First-principles data

Crystal; Theory; Shortest bond from adsorbate C to surface Rh [Å]; Longest F-C bond length within the adsorbate [Å]; C-H bond length within the adsorbate [Å]
CHF₂ adsorbed on the Rh (111) facet; rev-vdW-DF2; 2.04; 1.39; 1.10